DFT results

When a surface N atom (bonded to 5 Ti, and to Si of the adsorbate; level with the adsorbate-free surface's top heavy atom) beside intact adsorbed SiH3(NMe2) on bare TiN(100) (coverage 0.86 per nm²) is calculated with r2SCAN ΔSCF on r2SCAN+rVV10 geometries (remark: its lab check passed, but had no case like this), the N 1s binding energy (referenced to the Fermi level, calibrated to one measured line) is 397.45 eV, the XPS chemical shift of N 1s from the substrate component is 0.23 eV, the initial-state N 1s chemical shift referenced to the substrate signal is -0.07 eV and the final-state (screening) contribution to the N 1s binding energy shift from the substrate line is 0.30 eV.